DFT results

the reaction Ru(CH2CHCHCH2)* + O* → Ru(CH2CHCCH2)* + OH* on Ru(10-15) was studied in RPBE//rev-vdW-DF2, where its barrier height from the separately adsorbed reactants equals 2.23 eV.